First-principles data

compound, symmetry, system, functional, "smallest eigenvalue of the κ_lat tensor (r2SCAN+U, T = 300 K) [W/m-K]", average frequency-normalised phonon broadening at 300 K at the r2SCAN+U level [%], κ_C/(κ_P + κ_C) at T = 300 K (r2SCAN+U phonon BTE) [%]
ζ-vanadium(V) oxide, "C2/m, monoclinic", temperature: 300, Boltzmann equation in r2SCAN+U, 2.64, 2.5, 9.95